First-principles data

Task: estimate the r2SCAN+rVV10 result for the reaction Hf(NMe2)4 → Hf(NMe2)3* + NMe2* (Hf(NMe2)4 = tetrakis(dimethylamido)hafnium) at a full inhibitor layer of methanethiol (bound by MeSH → CH3S* + ½ H2; 6.3 per nm²) on clean (0001) surface of ruthenium (1.57 nm² surface unit cell) (remark: an unconfirmed saddle; the inhibitors move aside, over an unknown barrier).
Answer: reacting Hf–N bond distance at the saddle point 2.55 Å and reacting N–Ru bond distance at the saddle point 2.30 Å

Task: estimate the r2SCAN+rVV10 result for the reaction Hf(NMe2)4 → Hf(NMe2)3* + NMe2* (Hf(NMe2)4 = tetrakis(dimethylamido)hafnium) at a full inhibitor layer of pyridine (bound by pyridine → C5H4N* + ½ H2; 4.7 per nm²), less one molecule per cell, on clean (110) surface of tungsten (1.48 nm² surface unit cell) (remark: the inhibitors move aside, over an unknown barrier).
Answer: reacting Hf–N bond distance at the saddle point 2.66 Å and reacting N–W bond distance at the saddle point 2.21 Å